DFT results

Q: What does r²SCAN+U+rVV10 give for RbTl₂MoCl₈ [P2/m]?
A: The E_form is -1.24 eV atom⁻¹.

Q: What does r²SCAN+rVV10 give for Cs₃Y₂PaSe₆ [C2/m]?
A: The E_form is -1.87 eV atom⁻¹.

Task: estimate the r2SCAN result for Ni₃AuSi₆ [R3̄m].
Answer: E_form -0.34 eV atom⁻¹

Task: estimate the r2SCAN result for Sr₂Pd₄AuGe₃ [P4̄m2].
Answer: E_form -0.67 eV atom⁻¹

Task: estimate the r2SCAN result for NaZr₂(AsO₄)₃ (sodium zirconium arsenate) [R3̄c].
Answer: E_form -2.27 eV atom⁻¹

Task: estimate the r2SCAN result for SrCuS2 [Cmcm].
Answer: E_form -1.31 eV atom⁻¹

Q: What does r2SCAN give for Ca2Cu3GaGe4 [P-4m2]?
A: The E_form is -0.39 eV atom⁻¹.

Task: estimate the r2SCAN result for ErCuP2 [Pnma].
Answer: E_form -1.00 eV atom⁻¹

Q: What does r²SCAN+rVV10 give for Cs₃Ca₂PbI₉ [P3̄m1]?
A: The E_form is -1.59 eV atom⁻¹.

Q: What does r2SCAN give for Mg₇In₁₂Sn [R3̄]?
A: The E_form is -0.06 eV atom⁻¹.

Q: What does r2SCAN give for Ca12Ag6Ga [Im-3]?
A: The E_form is -0.21 eV atom⁻¹.

Task: estimate the r²SCAN+rVV10 result for HgZnTe₂ [R3m].
Answer: E_form -0.33 eV atom⁻¹

Task: estimate the r²SCAN+rVV10 result for C₆H₈Na₂O₁₁S₂ [P1̄].
Answer: E_form -1.02 eV atom⁻¹

Q: What does r2SCAN give for Na₄CdGe₂Se₆ [C2]?
A: The E_form is -0.93 eV atom⁻¹.

Task: estimate the r2SCAN result for Zn7Al2 [P-31m].
Answer: E_form 0.03 eV atom⁻¹

Task: estimate the r2SCAN result for PuS₂ (plutonium disulfide) [P4/nmm].
Answer: E_form -1.77 eV atom⁻¹